{"compound": "elementary step CH3NCCH* + * → CH2NCCH* + H* on Ru(10-11)", "method": "harmonic transition-state theory on optB88-vdW//rev-vdW-DF2", "remark": "the same calculation in rev-vdW-DF2 missed its lab check on barriers", "log10(k1/s⁻¹), forward step, T = 200 °C": 5.4, "log10(k1/s⁻¹), forward step, T = 300 °C": 6.6, "log10(k1/s⁻¹), forward step, T = 400 °C": 7.5, "log10 of the reverse rate constant in s⁻¹ at 300 °C, per site at unit coverages": 6.7}
{"compound": "elementary step NHN* + * → NH* + N* on Mo(321)", "method": "harmonic transition-state theory on optB88-vdW//rev-vdW-DF2", "remark": "the same calculation in rev-vdW-DF2 missed its lab check on barriers", "log10(k1/s⁻¹), forward step, T = 200 °C": 12.1, "log10(k1/s⁻¹), forward step, T = 300 °C": 12.3, "log10(k1/s⁻¹), forward step, T = 400 °C": 12.4, "log10 of the reverse rate constant in s⁻¹ at 300 °C, per site at unit coverages": -7.2}